First-principles data

crystal & symmetry & system & method & result \\
\hline
W2Pt2AlCu & P21/m & 2 + 2 superlattice & r2SCAN & mass density 15.98 g/cm3; average nearest-neighbor distance 2.641 Å; a-axis lattice constant 5.463 Å; b 2.747 Å; unit cell dimension c 11.75 Å; conventional-cell β 90.88 ° \\
BeCdMgSSe$_{2}$ & Pmm2 & SL with (m, n) = (1, 1) & HSE06 & mass density 4.121 g/cm3; average nearest-neighbor distance 2.389 Å; a-axis lattice constant 3.903 Å; b 3.959 Å; unit cell dimension c 17.51 Å; average bond length from Mg to its 4 closest atoms 2.512 Å \\
AlGa$_{2}$InS$_{2}$Se$_{2}$ & P3m1 & SL with (m, n) = (1, 1) & HSE06+D3 & mass density 4.205 g/cm3; average nearest-neighbor distance 2.439 Å; a-axis lattice constant 3.745 Å; unit cell dimension c 16.37 Å; average bond length from Al to its 4 closest atoms 2.390 Å; average bond length from In to its 4 closest atoms 2.519 Å \\
As$_{2}$Ba$_{2}$CuLi & C2/m & SL with (m, n) = (1, 1) & r2SCAN & mass density 4.504 g/cm3; average nearest-neighbor distance 2.641 Å; a-axis lattice constant 15.17 Å; b 4.906 Å; unit cell dimension c 4.906 Å; conventional-cell β 91.39 ° \\
AsCaH & R3m & - & r2SCAN & mass density 3.353 g/cm3; average nearest-neighbor distance 1.897 Å; a-axis lattice constant 4.521 Å; unit cell dimension c 9.739 Å; average bond length from Ca to its 3 closest atoms 2.613 Å \\
AlGaTa$_{6}$ & C2/m & SL with (m, n) = (2, 2) & r2SCAN & mass density 14.22 g/cm3; average nearest-neighbor distance 2.775 Å; a-axis lattice constant 9.530 Å; b 6.213 Å; unit cell dimension c 9.324 Å; conventional-cell β 90.02 ° \\
ordered Mg$_{0.75}$Zn$_{0.25}$Se$_{0.25}$S$_{0.25}$Te$_{0.5}$ & Pmm2, No. 25 & 1/1 SL & HSE06 & mass density 3.759 g/cm3; average nearest-neighbor distance 2.537 Å; a-axis lattice constant 4.276 Å; b 8.613 Å; unit cell dimension c 6.051 Å; average bond length from Se to its 4 closest atoms 2.574 Å \\
SnPbO2 & P4mm & 1 + 1 superlattice & r2SCAN+D3(BJ) & mass density 8.052 g/cm3; average nearest-neighbor distance 2.234 Å; a-axis lattice constant 3.877 Å; unit cell dimension c 4.910 Å; average bond length from Sn to its 4 closest atoms 2.196 Å; average bond length from Pb to its 4 closest atoms 2.346 Å \\